Simulation summary

Q: What does r²SCAN+rVV10 give for BeSc2C2 [No. 139]?
A: The density is 3.23 g cm⁻³, the decomposition energy ΔEd (compound minus competing phases) is 81 meV/atom, the atomization energy per atom is 6.06 eV/atom and the DOS at the Fermi level is 0.31 per eV per atom.

Task: estimate the HSE06 result for LuLaS3 [No. 63].
Answer: calculated minimum vertical gap between the valence and conduction bands 2.04 eV